Simulation summary

Pb substituting for Sb (site 2 of 2) in GeBi2Sb2Te7 (space group P3m1) (1 in 6) was studied in rev-vdW-DF2, where its energy of substitution equals -0.14 eV.
InGa2Sb3 (indium gallium antimonide) (space group I-4m2) was studied in PET-OMat-S (machine-learned potential) (remark: without LO-TO splitting), where its maximum zone-center phonon frequency (no LO-TO splitting) equals 200 cm^-1.